Q: What does DFT (LDA) give for VMn2Ge [No. 123] (+2.4% biaxial strain parallel to (100))?
A: The net magnetic moment is 0.21 μB per atom.

Q: What does DFT-PBEsol give for BeAg2SiTe3S [No. 1] (remark: doubtful)?
A: The mean electron effective mass is 0.30 electron masses.